Computed values

* AlH(Me-amd) adsorbed on Al-terminated Ni2Al3(10-11), Me-amd: N,N'-dimethylacetamidinate: rev-vdW-DF2 C-C bond length within the adsorbate 1.52 Å, Al-H bond length within the adsorbate 1.60 Å